Calculations on Sn3GeTe4 in R3m with r2SCAN+rVV10, quasi-harmonic to first order yield a direction-averaged linear expansion coefficient αL(300 K) computed with the r2SCAN functional of 14.7 ×10⁻⁶ K⁻¹, a mean linear CTE (300–1000 K, r2SCAN) of 14.9 ×10⁻⁶ K⁻¹, a Grüneisen γ (300 K, r²SCAN) of 1.20 and a thermal pressure coefficient αK_T at room temperature calculated with r²SCAN of 1.56 MPa/K.
Calculations on YHf2N3 in P-3m1 with r2SCAN, quasi-harmonic to first order yield a direction-averaged linear expansion coefficient αL(300 K) computed with the r2SCAN functional of 6.7 ×10⁻⁶ K⁻¹, a mean linear CTE (300–1000 K, r2SCAN) of 7.8 ×10⁻⁶ K⁻¹, a Grüneisen γ (300 K, r²SCAN) of 1.76 and a thermal pressure coefficient αK_T at room temperature calculated with r²SCAN of 4.72 MPa/K.
Calculations on the manganese chromium oxide Mn2CrO4 in C2/c with r2SCAN, quasi-harmonic to first order yield a direction-averaged linear expansion coefficient αL(300 K) computed with the r2SCAN functional of 4.9 ×10⁻⁶ K⁻¹, a mean linear CTE (300–1000 K, r2SCAN) of 6.3 ×10⁻⁶ K⁻¹, a Grüneisen γ (300 K, r²SCAN) of 0.86 and a thermal pressure coefficient αK_T at room temperature calculated with r²SCAN of 2.50 MPa/K.
Calculations on platinum digermanide (PtGe2) in Pnnm with r2SCAN, quasi-harmonic to first order yield a direction-averaged linear expansion coefficient αL(300 K) computed with the r2SCAN functional of 14.7 ×10⁻⁶ K⁻¹, a Grüneisen γ (300 K, r²SCAN) of 2.11, a thermal pressure coefficient αK_T at room temperature calculated with r²SCAN of 4.71 MPa/K, an αa (300 K, r2SCAN) of -3.2 ×10⁻⁶ K⁻¹, a linear thermal expansion coefficient along the b axis at room temperature (r2SCAN) of -1.3 ×10⁻⁶ K⁻¹ and an αc (300 K, r²SCAN) of 48.6 ×10⁻⁶ K⁻¹.
Calculations on the yttrium nickel germanide YNi4Ge2 in P4_2/mnm with r2SCAN, quasi-harmonic to first order yield a direction-averaged linear expansion coefficient αL(300 K) computed with the r2SCAN functional of 11.7 ×10⁻⁶ K⁻¹, a mean linear CTE (300–1000 K, r2SCAN) of 12.4 ×10⁻⁶ K⁻¹, a Grüneisen γ (300 K, r²SCAN) of 1.87 and a thermal pressure coefficient αK_T at room temperature calculated with r²SCAN of 5.32 MPa/K.